{"compound": "interstitial H in amorphous In-Ga oxide (In:Ga = 2:1)", "system": "180-atom sample no. 2, Fermi level at the conduction band minimum, against ½H2", "method": "HISS", "remark": "a learned potential made the glass; the activation energy is too high, to judge by measurements", "lowest formation energy plus long-range migration barrier (charge +1) [eV]": 0.50}
{"compound": "interstitial H in amorphous In-Si oxide (In:Si = 5:1)", "system": "155-atom sample no. 6, Fermi level at the conduction band minimum, against ½H2", "method": "HSE06", "remark": "a learned potential made the glass; the activation energy is too high, to judge by measurements on In-Ga-Zn oxides", "lowest formation energy plus long-range migration barrier (charge +1) [eV]": 0.15}
{"compound": "interstitial hydrogen in low-density amorphous InGaZnO4 (5.24 g/cm³)", "system": "sample-averaged, Fermi level at the conduction band minimum (n-type limit), ½H2 reference", "method": "r²SCAN", "remark": "a learned potential made the glass; the activation energy is too high, to judge by measurements", "lowest formation energy plus long-range migration barrier (charge +1) [eV]": 0.10}
{"compound": "interstitial H in amorphous In-Zn oxide (In:Zn = 1:2)", "system": "156-atom sample no. 4, Fermi level at the conduction band minimum, against ½H2", "method": "HSE06 (relaxed in HSE06)", "remark": "a learned potential made the glass; the activation energy is too high, to judge by measurements", "lowest formation energy plus long-range migration barrier (charge +1) [eV]": 0.00}